[DFT (r2SCAN)] BaSn3 (P63/mmc): calculated density = 6.34 g cm⁻³, cohesive energy (E_coh) = 3.45 eV/atom, total density of states (TDOS) at EF = 0.403 per eV per atom
[DFT (r2SCAN)] orthorhombic potassium aluminum fluoride (KAlF4) (Cmcm): calculated density = 2.88 g cm⁻³, energy relative to the most stable decomposition products = -9 meV per atom, cohesive energy (E_coh) = 4.98 eV/atom